| compound | system | functional | remark | ¹⁷O quadrupole coupling constant (C_Q) [MHz] |
|---|---|---|---|---|
| amorphous InGaZnO4 (cooled at 3 K/ps) | O atom (bonded to 2 In, 1 Ga and 1 Zn at 1.85 to 2.19 Å), defect-free, quenched sample 4 | LAK on r²SCAN geometries | such values missed their lab check; a learned potential made the glass; the sign means little, as η is near 1 | -2.38 |